PtAu₅ (Cmmm), (100) biaxial strain, ε = -1.2% by hybrid DFT (HSE06) => volume 17.1 Å³ per atom